V solute in tetragonal iridium oxide in P4_2/mnm (chemical potentials bounded by the elemental phases or spontaneous vacancy formation, competing compounds not considered) was studied in RPBE on r2SCAN geometries (remark: not checked against measurements), where its equilibrium activation energy of diffusion as an interstitial, from its most stable site (Ir-rich) equals 4.81 eV and its equilibrium activation energy of diffusion as an interstitial, from its most stable site (O-rich) equals 6.64 eV.

Within binary-encounter-Bethe (BEB) theory on Hartree-Fock orbitals with an ωB97M-V threshold, gaseous AsMe3 (name: trimethylarsine) (remark: this method missed its lab check) is found to have a peak total electron-impact ionization cross section of 13.0 Å².

An O atom (bonded to 2 In and 1 Ga; 3.57 Å from the defect) at an O vacancy (charge +2; the missing O was bonded to 2 In, 1 Ga and 1 Zn; nearest metals Zn at 2.2 Å, Ga at 2.3 Å, In at 2.5 Å, In at 2.5 Å and Ga at 3.2 Å) in a-InGaZnO (In:Ga:Zn = 4:1:1) was studied in LAK on r2SCAN geometries (remark: such values missed their lab check; a learned potential made the glass; includes a lasting rearrangement of the glass), where its quadrupole coupling C_Q of ¹⁷O equals 4.96 MHz.

the gas-phase ligand-exchange reaction TiH3Cl + BH3 → TiH4 + BH2Cl was studied in ωB97X-D3(BJ), where its reaction entropy at 298 K and 1 bar equals -1.3 J/(mol K) and its zero-point contribution to the reaction enthalpy equals -3.7 kJ/mol.

Within RPBE, diffusion of the pair of substitutional Zn and a vacancy on Si sites along the (211) twin boundary in C11b MoSi2 (remark: not checked against measurements) is found to have a migration barrier (along [1-20]) of 1.54 eV, a migration barrier (along [21-5]) of 1.54 eV and a migration barrier in the easiest direction minus the bulk's of 0.95 eV.

a rearranged form of fluorinated α-Al2O3(1-102), with terminal F and bridging F, after replacing 3.3 O per nm² by 2 F each (lateral cell area of 1.22 nm²) was studied in rev-vdW-DF2//r2SCAN+rVV10 (remark: a rebuilt layer, which a real surface needn't reach), where its shift of the vacuum level from the unmodified surface (against the potential deep in the slab) equals 0.46 eV.

Within PBE0-D3(BJ)//ωB97X-D3(BJ), the gas-phase protolysis Ta((CH3)3CN)(N(CH3)2)3 + HCOOH → Ta((CH3)3CN)(N(CH3)2)2(HCOO) + HN(CH3)2 (remark: the same calculation in ωB97M-V missed its lab check on transition metals' reaction enthalpies) is found to have a reaction enthalpy at 298 K of -76.0 kJ/mol.

Within rev-vdW-DF2, COOH adsorbed at Ru(0001) with 3.1 nm⁻² of pre-adsorbed Me-amd (1.59 nm² cell, Me-amd: N,N'-dimethylacetamidinate) is found to have a net Bader charge on the adsorbate of -0.53 e, a work function change on adsorption of 0.14 eV and a highest harmonic wavenumber of the adsorbate of 3472 cm-1.

surface I-transfer reaction Al(N(CH3)2)3* + ZrI4* → Al(N(CH3)2)3I* + ZrI3* on ZrAl3(110) (D023 structure, Al-terminated) was studied in harmonic transition-state theory on r2SCAN+rVV10//rev-vdW-DF2 (remark: the same calculation in rev-vdW-DF2 missed its lab check on barriers; a lower path, on which other bonds change too, may exist), where its log10 of the forward rate constant in s⁻¹ (200 °C, per site at unit coverages) equals -5.2, its log10 of the forward rate constant in s⁻¹ (300 °C, per site at unit coverages) equals -2.1, its log10 of the forward rate constant in s⁻¹ (400 °C, per site at unit coverages) equals 0.1 and its log10 of the backward rate constant in s⁻¹ (300 °C, per site at unit coverages) equals 4.5.

A pair made of F at an interstitial site and the vacancy in diamond-cubic germanium in Fd-3m (at the measured lattice, charge -1, C1 but nearly Cs symmetry, local vibrational mode: the only one, mainly a stretch of Ge-F) was studied in HSE06 (remark: the ground state's spin is unsure; another spin is lower in r2SCAN), where its harmonic wavenumber (64-site cell, one k-point) equals 562 cm-1.

Within HSE06, a substitutional Pd impurity at the Hf site in monoclinic hafnium oxide in P2_1/c (charge -3, spin 1/2, about C1 symmetry, nucleus: O with 2 Hf at 1.95 to 2.02 Å and 1 Pd at 2.15 Å, 2.15 Å from the atom with the most spin) is found to have an isotropic ¹⁷O hyperfine coupling a of -56.8 MHz, an axial ¹⁷O hyperfine coupling b (A∥ = a + 2b) of -7.86 MHz, a quadrupole coupling eQVzz/h of ¹⁷O of -1.13 MHz, a field-gradient asymmetry η of 0.21, a net spin on the atom (in its Voronoi cell) of 0.052 electrons and a net s spin on the atom (in its PAW sphere) of 0.006 electrons.

aniline adsorbed on α-cristobalite SiO2(101) with 4.9 Si-H per nm² (coverage 0.61 per nm², intact) was studied in r2SCAN+rVV10 (remark: not checked against measurements), where its adsorption energy (negative if bound) equals -0.45 eV.